Computed values

At the r2SCAN with HSE06 band edges level, N on O's site in La2Pd2O5 (P42/m) (site 8k at 0.2 0.59 0.24) shows a zero phonon line (hole capture at charge -1) of 1.62 eV, a relaxation energy (hole capture at charge -1) of 0.47 eV, a mean phonon energy (hole capture at charge -1) of 43 meV, a lower bound on the Huang Rhys factor (hole capture at charge -1) of 11.1, a classical barrier to nonradiative capture (hole capture at charge -1) of 0.69 eV and an emission peak if radiative (hole capture at charge -1) of 1.14 eV.